Computed values

Crystal & System & Method & Remark & Axial ⁹¹Zr hyperfine coupling b (A∥ = a + 2b) [MHz] \\
\hline
baddeleyite (zirconium dioxide) & La_{Zr}-Va_{O} complex, charge 0, spin 1/2, on the O site with 3 Zr at a mean 2.09 Å, about C1 symmetry, nucleus: Zr with 7 O at 2.04 to 2.29 Å, 3.46 Å from the atom with the most spin & DD-PBE0 on HSE06 geometries & hardly checked against measurements for such a metal; the orbital term is left out, and may be large; the isotropic part lacks core polarization & -0.67 \\